1. Ga2AlN3 (space group P3m1), neutral Ga vacancy (site 1 of 4), 48-atom cell, from the pure elements: PBEsol (remark: doubtful) formation energy E$_f$ 7.48 eV
2. Zn$_5$MgO$_6$ (space group R3, rhombohedral): HSE06 calculated largest energy gap near the Fermi level 2.812 eV, calculated HOMO-LUMO gap 2.812 eV
3. L10 CuNi (space group P4/mmm): PET-OMat-S (machine-learned potential) atomic volume 11.2 Å³ per atom
4. GaInPAs (space group P3m1, trigonal), (11-20) slab, 6.2 Å film: PBE+D3 (remark: doubtful: it includes the strain energy of another functional's geometry) surface energy γ 0.71 J m⁻²
5. rutile hafnium oxide, $\mathrm{C_{O}}$ center, 1 in 16: r²SCAN calculated largest energy gap near the Fermi level 1.187 eV, calculated HOMO-LUMO gap 0.558 eV [expt.: undoped HfO2 (monoclinic, P21/c): band gap 5.7 eV]
6. cesium bromide (space group I4/mmm, tetragonal), $\mathrm{Br_{i}}^{0}$ center, under -1.5% of biaxial strain in the (001) plane, 32-atom cell, Br-rich: PBE formation energy E$_f$ 1.19 eV
7. WTaS$_2$Se$_2$ (space group P3m1, trigonal), $\mathrm{As_{S}}$ center (next to 3 Ta), 1 in 8: PBE+D3(BJ) lattice parameter a 3.291 Å, c 12.43 Å, mean dopant–neighbour distance over the 3 closest atoms 2.571 Å, atomic volume change ΔΩ/Ω$_0$ 0.496 %
8. NiCoSi$_4$ (space group P4/mmm, tetragonal): LDA (remark: doubtful: it includes the strain energy of another functional's geometry) heat of formation -0.55 eV per atom